Computed values

r2SCAN on HSE06 geometries run on rutile titanium(IV) oxide (P4₂/mnm), point defect Co(Ti), charge +1, spin 1, about C1 symmetry, nucleus: Ti with 6 O at 1.82 to 2.17 Å, 2.17 Å from the atom with the most spin (remark: not checked against measurements; this charge is never the stable one; the sign means little, as η is near 1) finished: CQ(⁴⁷Ti) = 25.1 MHz
optB88-vdW//rev-vdW-DF2 run on reaction Al(C2H5)(EtCp)* → Al(EtCp)* + C2H5* on Al-terminated Ni2Al3(10-11) (remark: the same calculation in rev-vdW-DF2 missed its lab check; an adsorbate's ring lies on the surface, and has nearly left its metal; the barrier may be too low, as DFT didn't follow the whole path; the barrier may be far too high, as the path may not begin at the reactant's lowest pose) finished: reaction barrier measured from the adsorbed reactant = 0.58 eV
RPBE//rev-vdW-DF2 run on CH₃CHCHC/Rh(100) (remark: the same calculation in rev-vdW-DF2 missed its lab check) finished: formation energy relative to CH₄(g) and H₂(g) = 4.11 eV
DFT (r2SCAN) run on N-terminated rock-salt TaN(111) / CsCl-type NiAl(110) junction, listed bottom to top, common cell with 11:8 surface unit cells, peak strain 1.8%, successive crystals' close-packed directions rotated 8° (remark: this method missed its lab check; an idealized interface; a layer is distorted or partly rebuilt; counted to the lower form of the bare face) finished: Wad (NiAl on TaN) = 1.29 J/m^2
DFT (r2SCAN) run on Al substituting for Ru at the coincidence interface of RuAl(110) with Ti(0001), substituting on the most compressed Ru site, one antisite atom per 1.26 nm², matched at 10:18 surface cells, rotated by 5.3°, Ti strained by -2.2% and -4.2% (remark: not checked against measurements; an idealized interface, with no sites tried inside the Ti; a lower structure may exist; a lower, rearranged form isn't counted) finished: bulk-to-segregation-site energy difference for the solute, substitutional in bulk RuAl as reference (negative = exothermic segregation) = 0.32 eV
RPBE//r2SCAN+rVV10 run on amorphous-phase HfO₂, θ(F) = 6.7 nm⁻², etch step *HfF4 + HCl(g) → *HfF4-Cl + H (on 1 O), where Cl is shared with Hf (HCl splitting its H-Cl bond), initial first coordination shell of one Hf: O at 1.96, 2.03, 2.03 Å and F at 2.16, 2.18, 2.25, 2.43 Å, in-plane cell area 1.19 nm² (remark: not checked against measurements; one patch of a glass that a learned potential made; one site of one small amorphous model; other bonds change too; the product isn't quite the equation's; the surface is metastable, as it has a lower form) finished: reaction energy ΔEr from the isolated reactants to the product = -0.50 eV
HISS run on diamond cubic Si (Fd-3m), As on Si's site next to As on Si's site, net spin 0 μB at charge +2 and 1 μB at charge +1 (remark: the pair isn't bound at some charges; such barriers missed their lab check, and real ones can be far lower) finished: activation barrier for capture of an electron at charge +2, Marcus model = 0.16 eV, classical activation energy for hole capture at charge +1, from the CC diagram = 0.19 eV, non-radiative hole-capture barrier by Marcus theory, starting from charge state +1 = 0.23 eV
PBEsol on HSE06 geometries run on a-SiO₂/β-Ga₂O₃(2̄01), O vacancy (charge 0; 1.3 Å into the amorphous SiO2 from the interface; nearest its centre are O at 1.8 Å, Si at 2.6 Å and O at 2.6 Å) in a stack (remark: atoms' shifts narrowly missed their lab check; one small model of the interface) finished: initial-state O 1s core-electron binding energy shift (ΔCEBE) induced by the defect on one atom lying 3.7 Å from its centre, the higher in value of 2 classes at that radius = 0.12 eV, defect-induced initial-state Si 2p core-level shift for one atom 3.9 Å from the defect center = 0.02 eV, defect-induced initial-state O 1s core-level shift for one atom 3.9 Å from the defect center = 0.04 eV, average initial-state Ga 2p BE shift due to the defect for 2 atoms 4.0 Å from its center = -0.04 eV
LAK on r2SCAN geometries run on InGaZnO₄ in the amorphous state, O atom (neighbours Ga at 1.91 Å (which has 4 O), In at 2.13 Å (3 O), In at 2.20 Å (5 O); 2.96 Å from the defect) at an O vacancy holding one H (charge 0; as H on metal; the missing O was bonded to 3 In and 1 Zn; nearest metals Zn at 1.8 Å, In at 2.2 Å, In at 2.4 Å, In at 2.4 Å and Ga at 3.7 Å) (remark: a learned potential made the glass; it may ionize in a larger cell; this form is never the stable one in HSE06) finished: site-projected s spin magnetisation (PAW sphere) = 0.006 electrons, α minus β p-electron population in the atom's PAW sphere = 0.074 electrons
ωB97X-D3(BJ) run on gas-phase reaction Hf(CH3O)3Cp + SiH(OSiH3)3 → HfH(CH3O)3 + Si(OSiH3)3(cyclo[CHCHCHCHCH]), second reactant: a molecular model of a hydride; surface modeled: silica (remark: another of the model's groups binds in the highest saddle, which may lie too low) finished: ΔS‡ (298 K, 1 bar, singlet path, vs. separated reactants) = -230.5 J/(mol K), ZPVE term in the enthalpy barrier for the singlet channel with respect to infinitely separated reactants = 5.3 kJ mol⁻¹
harmonic transition-state theory on r2SCAN+rVV10//rev-vdW-DF2 run on dissociation of SiHI₂* into SiI₂* and H* on the Si-terminated Mo₃Si(110) surface precovered with 11.8 Si atoms/nm², surface cell area 1.35 nm² (remark: the same calculation in rev-vdW-DF2 missed its lab check on clean surfaces' barriers; the surface itself rearranges; an adsorbed state may be short-lived) finished: log10 kb (s⁻¹ per site, unit coverages) at 300 °C = 3.5
PW6B95-D3(BJ)//ωB97X-D3(BJ) run on gas-phase formation of AlHF₂ and SiF(CH₃)₃ from AlF₃ and SiH(CH₃)₃ via ligand exchange (remark: not checked against measurements; the saddle lies below the separated products) finished: enthalpy of activation at 298 K (singlet pathway, from separated reactants) = 2.5 kJ mol⁻¹
DFT (LDA) run on Hf₀.₅Zr₀.₅O₂, polar orthorhombic phase (Pca21), (011) layer under equibiaxial strain of +3%, one Hf₁₆Zr₁₆O₆₄ special quasi-random cell, domain-wall-free polarization reversal through the tetragonal phase (remark: the same calculation in r2SCAN+rVV10 missed its lab check; the tetragonal structure is distorted; real films switch at far lower fields) finished: forward-switching intrinsic Ec, from the steepest gradient of the energy–polarization path = 14.1 MV/cm, ideal coercive field from the steepest point of the switching energy profile, backward = 13.8 MV/cm
HSE06 on r2SCAN geometries run on amorphous InGaO_x (In/Ga = 1/2), Ga atom (bonded to 4 O; 3.38 Å from the defect) at interstitial H (charge +1; as a hydroxyl; nearest metals Ga at 2.2 Å, Ga at 2.4 Å, Ga at 2.5 Å, In at 2.9 Å and Ga at 3.3 Å) (remark: such values missed their lab check; a learned potential made the glass) finished: ⁷¹Ga C_Q = 9.0 MHz
rev-vdW-DF2 run on the reaction Ir(cyclo[CH2CHCHCHCHCH])* → Ir* + cyclo[CH2CHCHCHCHCH]* on Ir(100) (remark: an earlier saddle may be higher) finished: stretched Ir-C bond length in the TS geometry (bond breaking) = 3.10 Å, modulus of the imaginary harmonic frequency of the transition structure on a rigid slab = 61 cm-1, net atomic Bader charges summed over the adsorbate in the transition state = -0.27 e, ZPE difference between transition state and initial state = -0.11 eV
r2SCAN+rVV10 run on MFM capacitor at V = 0 (film: Pca21 Hf₀.₅Zr₀.₅O₂ (001), both electrodes: Mo (110)), 8 cation planes thick, ordered alloy, bcc Mo strained to fit the film, abrupt single-domain model, polarization counted from cubic fluorite, with Mo in place of all the outermost cations and 1 O added for each outermost cation at its top interface, polarized toward the top interface, planes counted from the interface that the polarization points away from (remark: not checked against measurements) finished: mean Bader charge per cation in cation plane 7 = 2.65 e, mean Bader charge per cation in cation plane 8 = 1.87 e
rev-vdW-DF2 run on gaseous Ga2(C7H17N2O)2(Me)4 in the saturated vapor over solid Ga2(C7H17N2O)2(Me)4 (C7H17N2O has SMILES CN(C)CC([O-])CN(C)C), molecular crystal, space group P1̄, 1 formula unit per primitive cell, hypothetical, built from the In analogue's crystal structure with In swapped out, one ordered configuration of a disordered crystal (remark: this method missed its lab check on differences between like compounds; melting and decomposition are ignored; this method overstates metal-organics' vapor pressures, on average over tenfold; this functional's sublimation energies depend on the pseudopotentials) finished: equilibrium mole fraction at the temperature corresponding to a vapor pressure of 1 mmHg = 0.00090
LAK on r2SCAN geometries run on amorphous InGaO_x (In/Ga = 2/1), O atom (bonded to 2 In and 2 Ga; 3.97 Å from the defect) at an O vacancy (charge 0; the missing O was bonded to 1 In and 2 Ga; nearest metals Ga at 1.5 Å, In at 2.1 Å, Ga at 2.1 Å, In at 3.0 Å and In at 3.5 Å) (remark: such values missed their lab check; a learned potential made the glass; the sign means little, as η is near 1) finished: ¹⁷O quadrupole coupling C_Q (eQV_zz/h) = 1.59 MHz
HSE06-D3(BJ)//r2SCAN+rVV10 run on clean AlAs(001)-c(4×4)β, reaction Si2H6(g) → SiH3* + SiH3* (dissociative adsorption) at the two atoms of one dimer (bare As and bare As), centre dimer within its dimer block, A = 1.28 nm² (remark: not checked against measurements; other bonds change too) finished: ΔE from reactants at infinite separation to product = 0.29 eV
DFT (r2SCAN) run on MoN (Pnma), P migration by the interstitial mechanism, at rest P takes a site of N and pushes that atom out, at the highest saddle for diffusion in three dimensions, P next to 1 N, host Mo displaced off the lattice sites (remark: rough, from a coarse k-mesh) finished: trace of the relaxation volume tensor = 23.1 Å3
optB88-vdW//rev-vdW-DF2 run on Al(Me-amd)Cl adsorbed on Al/Ru-terminated RuAl(110), Me-amd: N,N'-dimethylacetamidinate (remark: the same calculation in rev-vdW-DF2 missed its lab check) finished: formation energy relative to Al(s), CH₄(g), NH₃(g), HCl(g) and H₂(g) = -0.16 eV
hybrid DFT (HSE06) run on O dangling bond (backed by one Si) with added F near the interface of SiO2 on Si0.75Ge0.25(001) strained to Si, z = 5.4 Å into amorphous SiO₂, with z = 0 at interface 1 (remark: one site in one model; one charge is only metastable; a lower structure may be missing; the passivant doesn't stay bonded at the defect; the defect moves or rebonds away from this site; this method missed its lab check) finished: energy of the 0/-1 transition level relative to the valence-band edge of Si₀.₇₅Ge₀.₂₅ = -0.81 eV, energy of the -1/-2 transition level relative to the valence-band edge of Si₀.₇₅Ge₀.₂₅ = 1.15 eV
DD-PBE0 run on F_O in amorphous In-Ga-Zn-O (In:Ga:Zn = 1:3:2), O site, originally CN = 3 with r(O–Ga) = 1.86, 1.89 Å and r(O–In) = 2.19 Å (remark: a learned potential made the glass; not checked against measurements; one site in one model) finished: Fermi level, counted upwards from the conduction band minimum, at which the ion takes two electrons and parts into a neutral O vacancy and a distant ion (charge +1) = -0.09 eV
DFT (r2SCAN) run on a-In–Ga–Zn–O with cation ratio In:Ga:Zn = 1:4:1, 48 Ga atoms, non-defective cell, melt-quench realization 3 (remark: not checked against measurements; a learned potential made the glass) finished: standard deviation of per-atom Ga 1s binding-energy shifts in the initial-state approximation = 0.18 eV, lowest initial-state Ga 1s BE shift relative to the site average = -0.54 eV, highest Ga 1s binding energy shift from the atoms' average in the initial-state approximation = 0.40 eV